Computed values

When the (0001) surface plane of beta-Si3N4 (P63/m) (7.3 Å film) is calculated with DFT (PBEsol), the EA is 3.92 eV. When Si3N4 (amorphous) is measured, the electron affinity is 2 eV. When the (100) surface of CrCS (Pmn21) (4.3 Å film) is calculated with DFT-LDA (remark: doubtful: the cell's symmetry or starting geometry may have kept it from a lower structure), the EA is 4.10 eV.